First-principles data

According to PBEsol ΔSCF on r2SCAN+rVV10 geometries, a C atom (in C9H23HfN2O; bonded to 2 H, N and C; one of 2 alike) of the adsorbed product of the step O-Hf(NEtMe)3* + iPrOH → O-Hf(NEtMe)2(OiPr)* + HNEtMe (earlier: Hf(NEtMe)4 binds at O-H and loses NEtMe as HNEtMe) on hydroxylated α-cristobalite SiO2(101) (single silanols, 4.9 OH/nm²) (coverage = 0.61/nm2) (remark: not checked against measurements; the product may have lower forms) has a core-level C 1s binding-energy shift (relative to C bonded to 2 H, N and C in gaseous Hf(NEtMe)4) of -0.27 eV.